Computed values

Compound, Symmetry, Theory, Average distance from Rh to its 12 nearest neighbors [Å], Average distance from Co to its 12 nearest neighbors [Å]
Y₂Co₂RhGe, C2/m, r²SCAN, 2.817, 2.810